Calculated properties

crystal	space group	case	functional	remark	result
HfZrN2	P-6m2	-1.6% biaxial strain in the (0001) plane	PET-OMat-S (machine-learned potential)	-	V/N 11.7 Å^3/atom
NbSi	Cmmm, no. 65	-	r2SCAN meta-GGA	-	volumetric mass density 6.408 g/cc; mean distance to the closest neighbouring atom 2.590 Å; lattice parameter a 3.559 Å; b-axis lattice constant 4.681 Å; unit-cell edge length c 3.765 Å; mean distance d_avg of the 12 nearest atoms from the Nb site 2.845 Å
In2GaP3	Cc, no. 9	-	r2SCAN meta-GGA	doubtful: it includes the strain energy of another functional's geometry	E − E(Imm2 ordering) -3.218 meV/atom
SrGa2As2	P2_1/c, no. 14	-	PBEsol+D3(BJ)	-	computed min. direct gap 1.188 eV